formula	space group	system	method	remark	result
ZrTiSi4	Amm2	(010) surface plane, 5.4 Å thick	r²SCAN	-	specific surface energy 2.12 J m-2
MgZn5O6	P1	Cu substituting for Zn (site 5 of 5), 1 in 10	revPBE	-	total spin magnetic moment of the cell 1 Bohr magnetons; largest single-site spin moment (m_max) 0.573 Bohr magnetons
ZrTiGe2Si2	C2	(100) surface plane, 6.6 Å thick	LDA	-	density of electronic states g(E) within roughly 0.2 eV on either side of the Fermi level 0.598 states/eV per atom
Sb	-	thin (10-11)-oriented layer, film thickness ~11 Å	GGA-PBEsol	doubtful: a label or description may not fit the structure that was computed	vacuum work function 4.53 eV